Hg3S2I2 in Imma, #74
functional: HSEsol
cell volume per atom: 32 Å³ per atom

LaPdBi in P6_3mc, #186
functional: r2SCAN+rVV10
formation energy from the elements: -1.1 eV per atom

KFeN2 in C2/c, #15
functional: r2SCAN
theoretical density: 3.06 g/cc
E_coh: 3.84 eV per atom

CaZn2 in Fd-3m
functional: PBEsol, harmonic
lowest zone-centre optic phonon wavenumber calculated with PBEsol (negative when imaginary): 110 1/cm
PBEsol wavenumber of the highest mode at q = 0 with no LO-TO correction: 200 1/cm
lowest cell-doubling zone-boundary phonon frequency from PBEsol (imaginary frequencies given as negative): 77 1/cm
most negative imaginary-mode wavenumber calculated with the PBEsol functional (0 if none): 0 1/cm
maximum phonon frequency (PBEsol): 211 1/cm
average phonon frequency (PBEsol): 129 1/cm

Ba3CrS5 in P6_3/mcm, #193
functional: PBE
cell volume per atom: 25 Å³ per atom

wurtzite ZnS in P63mc
functional: r2SCAN
net magnetic moment μ: 0.0 μB/atom

MgSn(BO3)2 in R-3
functional: HSE06
calculated smallest direct gap: 6.00 eV
theoretical density: 4.51 g/cc
E_hull (compound itself excluded from the hull): -18 meV atom⁻¹

VCr4GaSi2 in I4/mcm, #140
functional: r2SCAN
theoretical density: 5.95 g/cc
E_hull (compound itself excluded from the hull): 57 meV atom⁻¹
E_coh: 4.06 eV per atom
N(EF): 0.59 per eV per atom